## orthorhombic BaPd₄B (Pnma)
DFT-r2SCAN results
states at the Fermi level: 0.22 per eV per atom

## orthorhombic SrCo₂AsN (Cmcm)
DFT-r2SCAN results
states at the Fermi level: 0.50 per eV per atom

## orthorhombic Y₂CuB₂ (Cmmm)
DFT-r2SCAN results
states at the Fermi level: 0.63 per eV per atom

## orthorhombic Fe₃Pt₅ (Cmmm)
DFT-r2SCAN results
states at the Fermi level: 0.42 per eV per atom